According to optB86b-vdW, a neutral H interstitial in TiSn2PtS8 [P2/m] (supercell of 24 atoms) has an average DOS within approximately ±0.4 eV of the Fermi level of 0.149 states/eV per atom.